Task: estimate the PBE result for sulvanite Cu3NbSe4 [P-43m].
Answer: formation energy -0.53 eV/atom

Task: estimate the PET-OMat-S+D3(BJ) (machine-learned potential) result for BiSb3Se6 [R3m] (-1.5% biaxial strain in the (0001) plane).
Answer: energy relative to the unstrained cell 2.761 meV/atom and mean in-plane stress, positive in tension -1.062 GPa